Formula  Symmetry  Theory  Result
NaNO3  Cc  DFT-r2SCAN  max. k_t² 4.4 %; highest longitudinal piezoelectric charge constant 12.8 pC/N; maximum longitudinal piezoelectric stress coefficient 0.33 C/m2; maximum piezoelectric voltage constant g33 254.4 mV m/N; hydrostatic piezoelectric strain constant 5.6 pC/N; largest shear component of the piezoelectric tensor dij 21.2 pC/N
Ba(OH)Cl  P63mc  r2SCAN+rVV10  max. k_t² 1.3 %; highest longitudinal piezoelectric charge constant 12.2 pC/N; maximum longitudinal piezoelectric stress coefficient 0.18 C/m2; max. clamped-film piezoelectric constant e31,f 0.33 C/m2; maximum piezoelectric voltage constant g33 196.1 mV m/N; largest ratio of the squared effective piezoelectric coefficient e31,f to the absolute permittivity 1.7 GPa
GeSi3O8  C2  DFT-r2SCAN  max. k_t² 0.5 %; highest longitudinal piezoelectric charge constant 1.4 pC/N; maximum longitudinal piezoelectric stress coefficient 0.09 C/m2; max. clamped-film piezoelectric constant e31,f 0.11 C/m2; maximum piezoelectric voltage constant g33 36.7 mV m/N; largest ratio of the squared effective piezoelectric coefficient e31,f to the absolute permittivity 0.3 GPa
Zn2(NO3)Cl3  C2  r2SCAN+rVV10  max. k_t² 4.0 %; highest longitudinal piezoelectric charge constant 12.9 pC/N; maximum longitudinal piezoelectric stress coefficient 0.22 C/m2; maximum piezoelectric voltage constant g33 306.5 mV m/N; hydrostatic piezoelectric strain constant 4.9 pC/N; largest shear component of the piezoelectric tensor dij 32.5 pC/N
barium zinc oxide BaZnO2  I-42d  DFT-r2SCAN  max. k_t² 8.9 %; maximum longitudinal piezoelectric stress coefficient 1.37 C/m2; max. clamped-film piezoelectric constant e31,f 3.10 C/m2; largest ratio of the squared effective piezoelectric coefficient e31,f to the absolute permittivity 48.9 GPa; hydrostatic piezoelectric strain constant 0.0 pC/N; max. thickness-shear k² 44.2 %
ordered Ba0.5Ca0.5F2  Cmc2_1  DFT-r2SCAN  max. k_t² 4.5 %; highest longitudinal piezoelectric charge constant 20.8 pC/N; maximum longitudinal piezoelectric stress coefficient 0.42 C/m2; max. clamped-film piezoelectric constant e31,f 0.48 C/m2; maximum piezoelectric voltage constant g33 233.9 mV m/N; largest ratio of the squared effective piezoelectric coefficient e31,f to the absolute permittivity 2.7 GPa
Na4Al3Si3O12Cl  P-43n  DFT-r2SCAN  max. k_t² 1.7 %; highest longitudinal piezoelectric charge constant 3.9 pC/N; maximum longitudinal piezoelectric stress coefficient 0.28 C/m2; max. clamped-film piezoelectric constant e31,f 0.24 C/m2; maximum piezoelectric voltage constant g33 89.4 mV m/N; largest ratio of the squared effective piezoelectric coefficient e31,f to the absolute permittivity 1.4 GPa
calcium magnesium osmium hydride CaMgOsH6  F-43m  DFT-r2SCAN  max. k_t² 8.4 %; highest longitudinal piezoelectric charge constant 16.2 pC/N; maximum longitudinal piezoelectric stress coefficient 1.26 C/m2; max. clamped-film piezoelectric constant e31,f 1.31 C/m2; maximum piezoelectric voltage constant g33 95.5 mV m/N; largest ratio of the squared effective piezoelectric coefficient e31,f to the absolute permittivity 11.1 GPa
hexagonal GeO2  -  DFT-r2SCAN  max. k_t² 1.9 %; highest longitudinal piezoelectric charge constant 6.5 pC/N; maximum longitudinal piezoelectric stress coefficient 0.25 C/m2; max. clamped-film piezoelectric constant e31,f 0.44 C/m2; maximum piezoelectric voltage constant g33 116.2 mV m/N; largest ratio of the squared effective piezoelectric coefficient e31,f to the absolute permittivity 3.6 GPa
β-Li3VO4  -  DFT-r2SCAN  max. k_t² 7.2 %; highest longitudinal piezoelectric charge constant 10.8 pC/N; maximum longitudinal piezoelectric stress coefficient 0.71 C/m2; max. clamped-film piezoelectric constant e31,f 0.64 C/m2; maximum piezoelectric voltage constant g33 144.3 mV m/N; largest ratio of the squared effective piezoelectric coefficient e31,f to the absolute permittivity 5.9 GPa
K3SbS4  R3c  DFT-r2SCAN  max. k_t² 6.2 %; maximum longitudinal piezoelectric stress coefficient 0.32 C/m2; max. clamped-film piezoelectric constant e31,f 0.41 C/m2; largest ratio of the squared effective piezoelectric coefficient e31,f to the absolute permittivity 2.3 GPa; hydrostatic piezoelectric strain constant 7.7 pC/N; lowest principal piezoelectric d coefficient (E ∥ polar axis) -13.3 pC/N
RbI2O5F  Pc  r2SCAN+rVV10  max. k_t² 31.9 %; highest longitudinal piezoelectric charge constant 42.6 pC/N; maximum longitudinal piezoelectric stress coefficient 1.57 C/m2; max. clamped-film piezoelectric constant e31,f 0.55 C/m2; maximum piezoelectric voltage constant g33 408.5 mV m/N; largest ratio of the squared effective piezoelectric coefficient e31,f to the absolute permittivity 2.6 GPa
ordered Sr1.5Ca0.5SiS4  P1  DFT-r2SCAN  max. k_t² 13.8 %; highest longitudinal piezoelectric charge constant 25.2 pC/N; maximum longitudinal piezoelectric stress coefficient 1.17 C/m2; max. clamped-film piezoelectric constant e31,f 0.53 C/m2; maximum piezoelectric voltage constant g33 140.0 mV m/N; largest ratio of the squared effective piezoelectric coefficient e31,f to the absolute permittivity 1.7 GPa
sodium lanthanum tantalum oxide NaLaTa2O7  I-4m2  DFT-r2SCAN  max. k_t² 0.1 %; highest longitudinal piezoelectric charge constant 2.4 pC/N; maximum longitudinal piezoelectric stress coefficient 0.16 C/m2; max. clamped-film piezoelectric constant e31,f 0.17 C/m2; maximum piezoelectric voltage constant g33 9.0 mV m/N; largest ratio of the squared effective piezoelectric coefficient e31,f to the absolute permittivity 0.4 GPa
Ba2H2ICl  P4mm  r2SCAN+rVV10  max. k_t² 7.5 %; highest longitudinal piezoelectric charge constant 20.0 pC/N; maximum longitudinal piezoelectric stress coefficient 0.43 C/m2; max. clamped-film piezoelectric constant e31,f 0.23 C/m2; maximum piezoelectric voltage constant g33 222.2 mV m/N; largest ratio of the squared effective piezoelectric coefficient e31,f to the absolute permittivity 0.7 GPa
lithium dysprosium titanium oxide LiDyTi2O6  R3  DFT-r2SCAN  max. k_t² 33.6 %; highest longitudinal piezoelectric charge constant 75.5 pC/N; maximum longitudinal piezoelectric stress coefficient 5.43 C/m2; max. clamped-film piezoelectric constant e31,f 6.99 C/m2; maximum piezoelectric voltage constant g33 94.0 mV m/N; largest ratio of the squared effective piezoelectric coefficient e31,f to the absolute permittivity 61.0 GPa
Na3H(OH)2  Cm  DFT-r2SCAN  max. k_t² 6.0 %; highest longitudinal piezoelectric charge constant 17.6 pC/N; maximum longitudinal piezoelectric stress coefficient 0.56 C/m2; max. clamped-film piezoelectric constant e31,f 0.49 C/m2; maximum piezoelectric voltage constant g33 171.5 mV m/N; largest ratio of the squared effective piezoelectric coefficient e31,f to the absolute permittivity 2.4 GPa
lutetium zirconium oxide Lu2ZrO5  I-4m2  DFT-r2SCAN  max. k_t² 13.5 %; maximum longitudinal piezoelectric stress coefficient 3.68 C/m2; hydrostatic piezoelectric strain constant 0.0 pC/N; max. thickness-shear k² 75.4 %
sodium cobalt beryllium hydride NaCoBeH6  P3m1  DFT-r2SCAN  max. k_t² 6.9 %; maximum longitudinal piezoelectric stress coefficient 0.53 C/m2; hydrostatic piezoelectric strain constant 11.8 pC/N; lowest principal piezoelectric d coefficient (E ∥ polar axis) 2.7 pC/N
RbHClF  Ima2  DFT-r2SCAN  max. k_t² 10.0 %; highest longitudinal piezoelectric charge constant 28.5 pC/N; maximum longitudinal piezoelectric stress coefficient 0.36 C/m2; max. clamped-film piezoelectric constant e31,f 0.26 C/m2; maximum piezoelectric voltage constant g33 461.4 mV m/N; largest ratio of the squared effective piezoelectric coefficient e31,f to the absolute permittivity 1.2 GPa
rubidium potassium terbium chloride RbK2TbCl6  R3  DFT-r2SCAN  max. k_t² 6.8 %; highest longitudinal piezoelectric charge constant 28.0 pC/N; maximum longitudinal piezoelectric stress coefficient 0.26 C/m2; max. clamped-film piezoelectric constant e31,f 0.18 C/m2; maximum piezoelectric voltage constant g33 440.4 mV m/N; largest ratio of the squared effective piezoelectric coefficient e31,f to the absolute permittivity 0.6 GPa
Sm3AgSnS7  P63  DFT-r2SCAN  max. k_t² 18.1 %; highest longitudinal piezoelectric charge constant 70.2 pC/N; maximum longitudinal piezoelectric stress coefficient 1.36 C/m2; max. clamped-film piezoelectric constant e31,f 1.42 C/m2; maximum piezoelectric voltage constant g33 294.4 mV m/N; largest ratio of the squared effective piezoelectric coefficient e31,f to the absolute permittivity 11.4 GPa
SrAlSiN3  Cc  DFT-r2SCAN  max. k_t² 1.4 %; highest longitudinal piezoelectric charge constant 3.7 pC/N; maximum longitudinal piezoelectric stress coefficient 0.65 C/m2; max. clamped-film piezoelectric constant e31,f 0.77 C/m2; maximum piezoelectric voltage constant g33 33.9 mV m/N; largest ratio of the squared effective piezoelectric coefficient e31,f to the absolute permittivity 5.5 GPa
NaBF4  I-42m  DFT-r2SCAN  max. k_t² 1.8 %; highest longitudinal piezoelectric charge constant 4.9 pC/N; maximum longitudinal piezoelectric stress coefficient 0.20 C/m2; max. clamped-film piezoelectric constant e31,f 0.23 C/m2; maximum piezoelectric voltage constant g33 125.0 mV m/N; largest ratio of the squared effective piezoelectric coefficient e31,f to the absolute permittivity 1.5 GPa
Zr3GeO8  I-42m  DFT-r2SCAN  max. k_t² 6.1 %; highest longitudinal piezoelectric charge constant 31.8 pC/N; maximum longitudinal piezoelectric stress coefficient 1.96 C/m2; max. clamped-film piezoelectric constant e31,f 3.99 C/m2; maximum piezoelectric voltage constant g33 104.7 mV m/N; largest ratio of the squared effective piezoelectric coefficient e31,f to the absolute permittivity 56.8 GPa
InAlN2  Pmc21  DFT-r2SCAN  max. k_t² 4.1 %; highest longitudinal piezoelectric charge constant 5.2 pC/N; maximum longitudinal piezoelectric stress coefficient 1.17 C/m2; max. clamped-film piezoelectric constant e31,f 0.99 C/m2; maximum piezoelectric voltage constant g33 49.1 mV m/N; largest ratio of the squared effective piezoelectric coefficient e31,f to the absolute permittivity 9.7 GPa
K2TiO2F2  Fmm2  r2SCAN+rVV10  max. k_t² 48.2 %; maximum longitudinal piezoelectric stress coefficient 3.81 C/m2; max. clamped-film piezoelectric constant e31,f 9.50 C/m2; largest ratio of the squared effective piezoelectric coefficient e31,f to the absolute permittivity 86.7 GPa; hydrostatic piezoelectric strain constant 19.0 pC/N; lowest principal piezoelectric d coefficient (E ∥ polar axis) -5.4 pC/N
RbNaSiO3  P2_1  DFT-r2SCAN  max. k_t² 3.1 %; maximum longitudinal piezoelectric stress coefficient 0.37 C/m2; max. clamped-film piezoelectric constant e31,f 0.75 C/m2; hydrostatic piezoelectric strain constant 0.2 pC/N; lowest principal piezoelectric d coefficient (E ∥ polar axis) -0.7 pC/N
silver tantalum oxide AgTaO3  R-3c  DFT-r2SCAN  max. k_t² 10.0 %; highest longitudinal piezoelectric charge constant 45.5 pC/N; maximum longitudinal piezoelectric stress coefficient 11.22 C/m2; max. clamped-film piezoelectric constant e31,f 5.37 C/m2; maximum piezoelectric voltage constant g33 11.5 mV m/N; largest ratio of the squared effective piezoelectric coefficient e31,f to the absolute permittivity 8.4 GPa
K2NbO3(OH)  P2_1  DFT-r2SCAN  max. k_t² 0.1 %; maximum longitudinal piezoelectric stress coefficient 0.38 C/m2; max. clamped-film piezoelectric constant e31,f 0.24 C/m2; largest ratio of the squared effective piezoelectric coefficient e31,f to the absolute permittivity 0.2 GPa; max. thickness-shear k² 0.4 %
Li2Dy3O(BO3)3  P1  DFT-r2SCAN  max. k_t² 3.4 %; highest longitudinal piezoelectric charge constant 11.6 pC/N; maximum longitudinal piezoelectric stress coefficient 0.66 C/m2; max. clamped-film piezoelectric constant e31,f 0.75 C/m2; maximum piezoelectric voltage constant g33 107.0 mV m/N; largest ratio of the squared effective piezoelectric coefficient e31,f to the absolute permittivity 5.5 GPa
Sr2SiS4  P21  DFT-r2SCAN  max. k_t² 24.6 %; highest longitudinal piezoelectric charge constant 45.8 pC/N; maximum longitudinal piezoelectric stress coefficient 1.73 C/m2; max. clamped-film piezoelectric constant e31,f 0.87 C/m2; maximum piezoelectric voltage constant g33 165.8 mV m/N; largest ratio of the squared effective piezoelectric coefficient e31,f to the absolute permittivity 4.0 GPa